| Formula | Case | Theory | Remark | Relative electronic energy of the triplet (quintet = 0) [eV] |
|---|---|---|---|---|
| gaseous Mn(allyl)2⁻ | quintet, anion of: bis(allyl)manganese | B2GP-PLYP-D3(BJ)//ωB97X-D3(BJ) | the triplet is spin-contaminated, so the true gap may differ much; a ground state's spin is unsure | 0.25 |